Simulation summary

CuGeSb2S5 (P3m1), +1% biaxial strain in the (0001) plane, other dimensions held by DFT-LDA → density of states within about 0.2 eV of the Fermi level 0.452 states/eV per atom, energy relative to the unstrained cell 1.946 meV/atom, mean in-plane stress, positive in tension 1.492 GPa
TiPt3SSe7 (Pm) by r²SCAN+D3(BJ) → shortest distance from Se to its first shell of neighbours 2.487 Å, longest distance from Se to its first shell of neighbours 2.729 Å
magnesium titanium chloride MgTiCl3 (Cmcm, No. 63) by DFT (PBEsol) (remark: doubtful: it includes the strain energy of another functional's geometry) → formation energy -1.0 eV per atom
BaAlS2F (P4/mmm, No. 123) by revPBE → formation energy -1.9 eV per atom